Calculated properties

Compound	Case	Theory	Remark	Energy relative to the monoclinic phase [meV per formula unit]
tetragonal ZrO2:La,V (P42/nmc, 6.25% La and 6.25% V relative to all cations)	stress-free, one quasi-random Zr28La2V2O64 cell	r2SCAN+rVV10	this method missed its lab check	-31.7
tetragonal Hf0.5Zr0.5O2:Ga,P (P42/nmc, 9.38% Ga and 9.38% P relative to all cations)	stress-free, one quasi-random Hf13Zr13Ga3P3O64 cell	PBEsol	the same calculation in r2SCAN+rVV10 missed its lab check; the tetragonal cell is distorted, and is tetragonal only on average	-11.7